Calculated properties

Compound & System & Theory & E_vac − E_VBM [eV] \\
\hline
monoclinic wolframite NbScO4 & (010) facet, 17.0 Å thick & GGA-PBEsol & 7.06 \\